Calculated properties

VCu3 [P63/mmc] was studied in PBEsol (remark: not the ground state), where its density of states within about 0.2 eV of the Fermi energy equals 0.879 states/eV per atom, its spin polarization near EF equals 0.48 %, its arithmetic mean of the Voigt and Reuss shear moduli equals 61.18 GPa, its polycrystalline Young's modulus (Hill) equals 163.2 GPa, its maximum spin magnetic moment on a single atom equals 1.208 Bohr magnetons and its energy per atom referenced to the Fm-3m structure equals 52.73 meV/atom. WAu3 [Pmmn] was studied in OFR2, where its density of states within about 0.2 eV of the Fermi energy equals 1.076 states/eV per atom. Lu3ScGe4 [Cm] ((010) biaxial strain, ε = +1%) was studied in HSE12 (remark: doubtful: the average over energy may be far from the value at the Fermi level itself, and can even change the other way), where its density of states within about 0.2 eV of the Fermi energy equals 0.338 states/eV per atom. Within LDA, LiScRhPt [F-43m] is found to have a density of states within about 0.2 eV of the Fermi energy of 0.324 states/eV per atom and a Fermi-surface average of vF of 7.790 10⁵ m/s. Within HISS+SOC, body-centered cubic Nb is found to have a density of states within about 0.2 eV of the Fermi energy of 1.202 states/eV per atom and a Fermi-surface average of vF of 6.782 10⁵ m/s. Within TM, AgCu [P21/m] (-0.75% uniaxial strain along [001]) is found to have a density of states within about 0.2 eV of the Fermi energy of 0.319 states/eV per atom. Within r2SCAN, MnFe2Al [P4/mmm] (constrained to the MnFe2Ga lattice) is found to have a density of states within about 0.2 eV of the Fermi energy of 0.595 states/eV per atom, a Fermi-surface average of vF of 2.630 10⁵ m/s, a spin polarization near EF of -68.25 % and a maximum spin magnetic moment on a single atom of 3.168 Bohr magnetons. Pb4Sb2S [I4/mmm] was studied in HSE06, where its density of states within about 0.2 eV of the Fermi energy equals 0.128 states/eV per atom. Within SCAN, MgCd3Se3Te [Pmm2] is found to have a density of states within about 0.2 eV of the Fermi energy of 0.121 states/eV per atom. Pd4Ag2ZnGa [P4/mmm] (constrained to the Pd4Ag2ZnHg lattice) was studied in r2SCAN, where its density of states within about 0.2 eV of the Fermi energy equals 0.282 states/eV per atom. WCoPt6 [Fmmm] (constrained to the WCoNi6 lattice) was studied in r2SCAN, where its density of states within about 0.2 eV of the Fermi energy equals 0.734 states/eV per atom. Within PBEsol, Ni4CoSn [C2/m] is found to have a density of states within about 0.2 eV of the Fermi energy of 1.137 states/eV per atom, a spin polarization near EF of -56.13 % and a maximum spin magnetic moment on a single atom of 1.367 Bohr magnetons. NiAuIn [Imma] (under uniaxial strain of +0.8% in the [010] direction) was studied in r2SCAN, where its density of states within about 0.2 eV of the Fermi energy equals 0.433 states/eV per atom, its E_strain equals 0.198 meV/atom and its uniaxial stress (tension positive) equals 0.592 GPa. Within PBEsol, UReB3 [P6_3/mmc] (under uniaxial strain of +0.8% in the [11-20] direction) is found to have a density of states within about 0.2 eV of the Fermi energy of 0.707 states/eV per atom, an E_strain of 1.239 meV/atom and a uniaxial stress (tension positive) of 4.187 GPa. Within LAK, VNbO4 [I-4m2] is found to have a density of states within about 0.2 eV of the Fermi energy of 0.183 states/eV per atom, a spin polarization near EF of 85.74 % and a maximum spin magnetic moment on a single atom of 1.816 Bohr magnetons. Within LDA, CrPt4Ni3 [I4/mmm] (under uniaxial strain of -3.6% in the [001] direction) is found to have a density of states within about 0.2 eV of the Fermi energy of 1.568 states/eV per atom, a spin polarization near EF of 39.06 % and a maximum spin magnetic moment on a single atom of 1.846 Bohr magnetons.